DFT results

Q: What does r²SCAN give for the V_Ti–F complex in TiSi (Pnma) (fluorine with 3 Ti and 3 Si in its coordination shell) (remark: rough, from a coarse k-mesh)?
A: The defect relaxation volume is 4.2 Å³.

Task: estimate the PBEsol ΔSCF on r2SCAN+rVV10 geometries result for an F atom (bonded to B, and to Zn of the surface) of intact adsorbed BF3 on clean surface of InGaZnO4 in the amorphous phase (at a coverage of 0.86/nm²) (remark: not checked against measurements; one small patch, and a learned potential made the glass).
Answer: F 1s binding energy shift relative to F bonded to B in gas-phase BF3 -3.17 eV

Task: estimate the LAK on r2SCAN geometries result for a Zn atom (bonded to 3 O; to 4 O without the defect; 1.75 Å from the defect) at an O vacancy (charge 0; the missing O was bonded to 1 In and 2 Zn; nearest metals Zn at 1.6 Å, Zn at 1.7 Å, In at 1.9 Å, Zn at 3.0 Å and Zn at 3.0 Å) in amorphous 1:3:6 indium-gallium-zinc oxide (remark: such values missed their lab check; a learned potential made the glass; the sign means little, as η is near 1).
Answer: ⁶⁷Zn quadrupolar coupling constant C_Q -13.7 MHz

Task: estimate the PBEsol result for tetragonal (P42/nmc) ZrO2 with Lu on 6.25% of the cation sites and compensating vacancies on 1.56% of the O sites (clamped to the polar phase's (111) plane at 0% biaxial strain, in its own lowest orientation, one quasi-random Zr30Lu2O63 cell) (remark: the same calculation in r2SCAN+rVV10 missed its lab check).
Answer: direction-averaged clamped-strain static permittivity 43.3, static permittivity normal to the film at fixed strain, with its fourfold axis at about 55° to the film's normal 41.5, lowest principal low-frequency permittivity at constant strain, electronic plus ionic 21.7, intermediate principal component of the static permittivity tensor (clamped) 53.9 and ε_max^S (static, largest principal value) 54.4

Task: estimate the r2SCAN+rVV10 with HSE06 band edges result for C at an interstitial site (C_i) in ZnTe (remark: a lower state may be missing).
Answer: E_ZPL (hole capture, initial charge -1) 1.22 eV, relaxation energy E_rel (hole capture, initial charge -1) 0.36 eV, average phonon energy ⟨ħω⟩ for hole trapping at a defect of charge -1 30 meV, classical NMP hole-capture barrier (initial charge state -1) 0.51 eV and PL band width W(300 K) for hole capture by the -1 state 0.34 eV

Task: estimate the HSE06 on r2SCAN geometries result for an O atom (bonded to 2 In and 1 Ga at 1.96 to 2.09 Å) in amorphous 3:2:1 indium-gallium-zinc oxide (no defects, quench #1) (remark: such values missed their lab check; a learned potential made the glass).
Answer: ¹⁷O quadrupole coupling constant (C_Q) 5.07 MHz

Task: estimate the HSE06 on r2SCAN geometries result for an O atom (bonded to 2 In and 1 Ga; 3.27 Å from the defect) at interstitial H (charge +1; as a hydroxyl; nearest metals Zn at 2.5 Å, Zn at 2.6 Å, Ga at 2.7 Å, In at 2.7 Å and In at 2.9 Å) in amorphous In-Ga-Zn oxide (In:Ga:Zn = 2:2:1) (remark: such values missed their lab check; a learned potential made the glass).
Answer: ¹⁷O quadrupole coupling constant (C_Q) 4.20 MHz

Task: estimate the PBE0-D3(BJ)//ωB97X-D3(BJ) result for the ZnH⁺ + SiH3⁻ channel in the electron-impact ion-pair dissociation of gas-phase ZnH(SiH3) (remark: not checked against measurements).
Answer: reaction threshold energy from thermochemistry at 0 K 9.46 eV

Q: What does r2SCAN+rVV10 give for lone Ni atom on a substrate-free pristine 1T-HfSe2 single layer (at the energy maximum along the penetration reaction coordinate)?
A: The absolute out-of-plane displacement from the sheet mid-plane is 0.15 Å, the net Bader charge of Ni is -0.25 e, the Hirshfeld atomic spin moment, Ni is 0.00 μ_B, the net magnetic moment (spin) is 0 μ_B, the nearest-neighbour Ni–Se distance is 2.18 Å and the nearest-neighbour Ni–Hf distance is 2.41 Å.

Q: What does transition-state theory on rev-vdW-DF2 on r2SCAN+rVV10 geometries give for a single Se atom on a pristine freestanding h-BN monolayer (remark: not checked against measurements; bonds of the sheet break open; the atom probably desorbs more easily than it passes; rough, by a factor of ten or more; no tunnelling)?
A: The log10 of the jump frequency in s⁻¹ from the landing site over the through-membrane barrier at 25 °C is -113.8 and the log10 of the jump frequency in s⁻¹ from the landing site over the through-membrane barrier at 400 °C is -44.0.

Q: What does LAK on r2SCAN geometries give for an O atom (bonded to 3 In and 1 Zn; 3.16 Å from the defect) at an O vacancy (charge 0; the missing O was bonded to 1 In and 3 Zn; nearest metals In at 1.5 Å, Zn at 1.5 Å, Zn at 2.4 Å, Zn at 2.9 Å and In at 3.5 Å) in amorphous 5:1:6 indium-gallium-zinc oxide (remark: such values missed their lab check; a learned potential made the glass; it may ionize in a larger cell)?
A: The ¹⁷O quadrupole coupling constant (C_Q) is 2.46 MHz.

Q: What does r2SCAN on r2SCAN+rVV10 geometries give for a surface Hf atom (bonded to 5 O, and to 2 O of the adsorbate; 1.1 Å below the adsorbate-free surface's top heavy atom) beside reacted acetic acid (split into C2H3O (on Hf and O) and OH (on Hf)) on bare monoclinic HfO2(001) (coverage 0.95 per nm²) (remark: the surface is metastable, as it has a lower form; other products may be lower)?
A: The Hf Bader charge (ground state) is 2.67 e and the final-state Bader charge of Hf, including the core-hole charge is 2.83 e.

Task: estimate the ωB97M-V/SMD//B3LYP-D4 result for aqueous-phase scission of the silicon–germanium bond in SiH2(OH)-Ge(SiH3)3 (a molecular model for SiGe) by the OH⁻ ion (direct mechanism with no adduct intermediate, 3 additional explicit waters, etchant concentration 1 mol/L) (remark: this method missed its lab check; ωB97M-V's barriers for Ge and SiGe are far above those from measured etch rates).
Answer: largest free energy barrier at 25 °C measured from the reactants or any preceding minimum 61.4 kJ mol⁻¹, log10 of the Eyring rate constant per bond (s⁻¹) at 25 °C and 1 M etchant 2.0 and log_10 of the per-bond second-order Eyring rate constant (M⁻¹ s⁻¹) at 25 °C in the dilute limit 4.8

Q: What does r2SCAN + a Boltzmann size-effect model give for D022 Al3V (I4/mmm) ((001) top surface, current along [100], single crystal with fully diffuse surfaces, D022 structure) (remark: not checked against measurements; its bulk resistivity comes from a calculation that missed its lab check)?
A: The ρ_film (5 nm, 295 K) is 143 micro-ohm cm, the ρ_film (10 nm, 295 K) is 97.8 micro-ohm cm and the ρ_film (20 nm, 295 K) is 71.4 micro-ohm cm.

Q: What does ωB97X-D3(BJ) give for gaseous SbOBr3 (name: tribromooxoantimony)?
A: The ZPE correction is 0.147 eV, the ω_min (harmonic) is 77 cm⁻¹ and the highest harmonic vibrational frequency is 895 cm⁻¹.

Task: estimate the scalar-relativistic MP2 result for the isolated neutral Cl–Zr diatomic system (head-on impact, CM-frame energies, lowest electronic state obtained) (remark: not checked against measurements).
Answer: classical turning point at 10 eV 1.527 Å, classical turning point at 30 eV 1.324 Å, classical turning point at 100 eV 1.046 Å, classical turning point at 300 eV 0.795 Å, classical turning point at 1000 eV 0.541 Å and classical turning point at 3000 eV 0.3694 Å

Q: What does CCSD(T) with measured sublimation enthalpies give for the reaction Ru(dmpd)2(g) + 3/2 CH3OH(g) → Ru(s) + 7 C2H4(g) + 3/2 CO(g) (dmpd: 2,4-dimethylpentadienyl)?
A: The reaction enthalpy ΔH at T = 298 K is 3.71 eV.

Task: estimate the PBEsol result for the Si vacancy on Ca-terminated CrB-type CaSi(010) (ideal cut, lowest-energy termination) (remark: not checked against measurements; uses lower magnetic states in which it wasn't relaxed).
Answer: E_f,eff (300 °C, stoichiometric bulk reference) 1.38 eV

Q: What does ωB97X-D3(BJ) give for the addition reaction MoO2I2 + NH3 → Mo(NH2O)(OH)I2 in the gas phase?
A: The transition-state entropy at 298 K and 1 bar (relative to the separated reactants, triplet path, step 2 of 2) is -142.6 J/(mol K) and the zero-point contribution to the transition-state enthalpy (relative to the separated reactants, triplet path, step 2 of 2) is 5.5 kJ/mol.

Q: What does HSE06-D3(BJ)//r2SCAN+rVV10 with a ωB97M-V cluster correction give for the etch step (*O)3Ge(OH) + HF(g) → (*O)3GeF + H2O(g) (HF replacing OH; Ge in place of the reacting Si atom) on (101) surface of α-cristobalite SiO2 with a single-silanol density of 4.9 nm⁻² (in-plane cell area of 1.63 nm²) (remark: r2SCAN+rVV10 missed its lab check on barriers)?
A: The activation energy from the adsorbed state is 0.98 eV, the TS energy relative to isolated reactants is 0.39 eV and the energy barrier for the back reaction from the adsorbed product complex is 1.17 eV.

Q: What does PBEsol (partly with r2SCAN force constants) + T-matrix and Boltzmann transport give for a Mg dopant on an Al site (Mg_Al) in α-Al2O3 ([defect] = 1×10²⁰ cm⁻³, q = -1, ignoring scattering from mobile carriers) (remark: the same calculation in r2SCAN missed its lab check on dopants that give free carriers; the defect's scattering is probably a little low)?
A: The lattice thermal conductivity perpendicular to the c axis at 300 K is 34.9 W m-1 K-1 and the lattice thermal conductivity along the c axis at 300 K is 35.6 W m-1 K-1.

Task: estimate the r2SCAN+rVV10 result for a shorted MFM stack of CoAl(110)/o-ZrO2(001) (Pca21)/CoAl(110) (8 cation planes thick, CsCl-type CoAl strained to fit the film, abrupt single-domain model, polarization counted from cubic fluorite, at the interface that the polarization points toward) (remark: not checked against measurements; the electrode is strained by up to 6.5%; the film reconstructed here).
Answer: distance between the film's outermost cation plane and the first electrode plane 2.45 Å, buckling of the first electrode layer 1.00 Å, QTAIM charge per unit area on the closer half of the electrode -1.05 e/nm², ⟨q_Bader⟩ of the film's outermost O atoms -1.33 e and max. height of film O above the film's terminating cation layer 0.48 Å

Q: What does LDA give for monolayer GeS in the SnS structure (at -2% biaxial strain, in a form with the polar displacement turned along the zigzag axis, on the polar form's lattice) (remark: not checked against measurements)?
A: The relative energy E_rel with the polar configuration as reference is 46.89 meV per 4-atom cell.

Task: estimate the r²SCAN result for N trapped at a vacancy in Al (Fm-3m) (N next to 4 Al, including the vacancy's formation, N taken from N2 gas) (remark: not checked against measurements; a site further from the vacancy may bind it more).
Answer: solution energy without ZPE correction -0.04 eV and ZPE-corrected solution energy -0.01 eV